First-principles data

compound, symmetry, system, theory, calculated smallest direct gap [eV]
KBa2BiO5, Immm, -3% biaxial strain in the (010) plane, hybrid DFT (HSE06), 3.199